Cu9Si (Cmmm, No. 65)
functional: r2SCAN meta-GGA
average energy of a set of vacancies: 0.72 eV